At the DFT (LDA) level, carobbiite (FK) shows an incompressibility of 44 GPa. In experiments on FK (Fm-3m), the bulk modulus is 29.3 GPa (carobbiite, static compression). According to SCAN, BeS2Zn (space group P-4m2, no. 115) has an incompressibility of 90 GPa. At the DFT-PBEsol level, ordered Cs0.25K0.75Cl (space group Pm-3m, no. 221) shows an incompressibility of 17 GPa. At the DFT-PBEsol level, B1 BaSe shows an incompressibility of 40 GPa. Experimentally, it has a bulk modulus of 41.5 GPa.